Calculated properties

[harmonic transition-state theory on RPBE//rev-vdW-DF2] formation of SiH2Cl* and H* from SiH3Cl* on the Ni/Si-terminated NiSi(111) slab with CH2CHCH2 preadsorbed at a surface density of 1.7 nm⁻², 1.16 nm² cell (remark: the barrier may be too low, as DFT didn't follow the whole path): lg(k_rev/s⁻¹) at 300 °C, site-normalised, unit coverages = 2.2, decadic logarithm of the reactive sticking coefficient at 300 °C in the absence of blocking by the layer = -5.4
[harmonic transition-state theory on optB88-vdW//rev-vdW-DF2] *N2H4 + *Br → *NH2NH + *HBr over Mo/N-terminated β-phase Mo2N(001) (remark: the same calculation in rev-vdW-DF2 missed its lab check on barriers; no saddle, and the path may rise further): lg(k_rev/s⁻¹) at 300 °C, site-normalised, unit coverages = 11.6
[harmonic transition-state theory on RPBE//rev-vdW-DF2] surface reaction NiCl2(ads) → NiCl(ads) + Cl(ads) on Al/Ni-terminated NiAl(110) with 22.4 Ni adatoms per nm², 0.94 nm² cell (remark: the surface itself rearranges; the layer rearranges into a higher form than its reference, and a lower one may exist; an adsorbed state may be short-lived; the layer rearranges into a lower form than its reference; the saddle has no imaginary mode on a rigid slab; the program warned about an electronic state; the saddle is mainly another motion than the bond's breaking): lg(k_rev/s⁻¹) at 300 °C, site-normalised, unit coverages = 0.5
[harmonic transition-state theory on r2SCAN+rVV10//rev-vdW-DF2] reaction TiCp2* + H* → Ti(Cp)* + CpH* on Si/Ti-terminated C54-TiSi2(131) (axes a < b < c) (remark: the same calculation in rev-vdW-DF2 missed its lab check on barriers; only an estimate, as no saddle converged): lg(k_rev/s⁻¹) at 300 °C, site-normalised, unit coverages = 1.0